{"compound": "HfS2 on HfSe2", "method": "r²SCAN+rVV10", "binding energy [meV/Å²]": 13.8, "spacing [Å]": 3.37, "interface dipole [eV]": 0.00699}